| crystal | symmetry | case | theory | remark | theoretical band gap [eV] | experimental value |
|---|---|---|---|---|---|---|
| CsDyZnTe₃ | #63 | lattice parameters and atomic positions from r2SCAN+rVV10 | an optimally tuned hybrid | 4f levels left out | 2.61 | band gap 2.12 eV (approximate value) |
| Sb₂O₅ (diantimony pentoxide) | #15 | - | HSEsol | - | 2.58 | Sb2O5 (phase not stated): band gap 3.0 eV (anodic passive film on the metal) |